r2SCAN+rVV10 predicts that TlTeF₅ in Pnma has a mean Tl on-site force constant of 35 N/m, a mean Te on-site force constant of 476 N/m and a mean F on-site force constant of 112 N/m.

HSE06 + spin-orbit coupling predicts that IrSbS in Pca2₁ has a carrier concentration n = p in the undoped material at 900 K of 2.4e+15 per cm³.